We ran RPBE//r2SCAN+rVV10 on the etch step *Al + *OH + HF(g) + NH3(g) → *Al-F + H2O(g) + NH3(g) (HF turning OH into H2O, with NH3 as the proton's relay) on OH-terminated a-Al₂O₃, 7.2 OH/nm² (simulation cell with a 1.11 nm² cross-section parallel to the surface) (remark: not checked against measurements; one patch of a glass that a learned potential made; the surface is metastable, as it has a lower form) and found that its combined adsorption energy of the two reactant molecules before reaction (negative = exothermic) is -0.83 eV, its energy change of reaction, separated reactants to products after desorption is -0.68 eV, its reaction energy to the adsorbed products, referenced to the separated reactants, excluding desorption is -0.92 eV and its ΔE_des for both gaseous products is 0.24 eV.